DFT results

Within r2SCAN, RhPd$_5$In$_6$ [Cmmm] is found to have a Rh 4d partial density of states at the Fermi level per eV per Rh atom of 0.71, a Pd 4d partial density of states at the Fermi level per eV per Pd atom of 0.22, an In 5s partial density of states at the Fermi level per eV per In atom of 0.065 and an In 5p partial density of states at the Fermi level per eV per In atom of 0.29. CaCuScTeS2 [Cmcm] was studied in r2SCAN, where its effective mass of electrons along the crystallographic a axis equals 0.43 m_e, its electron effective mass along the c axis equals 1.6 m_e and its electron effective mass m$_e$* along the b direction equals 4.4 m_e. Within r2SCAN, CaPdZn$_2$Ga [Imm2] is found to have a nearest-neighbour bond length d(Zn–Ga) of 2.48 angstrom, a nearest-neighbour bond length d(Pd–Ga) of 2.50 angstrom, a first-neighbor distance r(Zn–Zn) of 2.51 angstrom and a nearest-neighbour bond length d(Ca–Ga) of 3.27 angstrom. Within r2SCAN, Er$_3$Os [Pnma] is found to have a free-carrier plasma frequency of 2.07 eV, an rms electron group velocity at E$_F$ of 2.59 ×10⁵ m/s, an interconnect figure of merit ρλ of 32.3 ×10⁻¹⁶ Ω m², a minimum plasma frequency of 2.05 eV, a highest plasma frequency ω$_p$ in any direction of 2.08 eV and a ρλ along the most favorable axis of 30.6 ×10⁻¹⁶ Ω m². Ca₃CdON₂ [P4/mmm] was studied in r2SCAN, where its in-plane (ab) hole effective mass equals 0.68 m_e and its m$_h$* along c equals 2.9 m_e. FrCe2CuSe4 [Cmcm] was studied in r2SCAN+rVV10, where its mean atoms-in-molecules (AIM) charge on Fr equals 0.78 e, its mean atoms-in-molecules (AIM) charge on Ce equals 1.79 e, its mean atoms-in-molecules (AIM) charge on Cu equals 0.36 e and its mean atoms-in-molecules (AIM) charge on Se equals -1.18 e. Eu(TeO3)Br [Pnma] was studied in r2SCAN, where its avg. Bader vol. (Eu) equals 15.9 Å^3, its avg. Bader vol. (Te) equals 21.0 Å^3, its avg. Bader vol. (Br) equals 39.5 Å^3 and its avg. Bader vol. (O) equals 17.0 Å^3. Within r2SCAN+rVV10, RbLiBeTe$_2$ [I-4m2] is found to have an abs(C$_Q$) for Li of 0.031 MHz, a position of the highest-frequency peak in the lithium NQR spectrum of 0.015 MHz, an electric field gradient (EFG) V$_{zz}$ at beryllium nuclei of 0.07 ×10²¹ V/m², an EFG asymmetry parameter η at the Be site of 0.00, an abs(C$_Q$) for Be of 0.090 MHz and a position of the highest-frequency peak in the beryllium NQR spectrum of 0.045 MHz.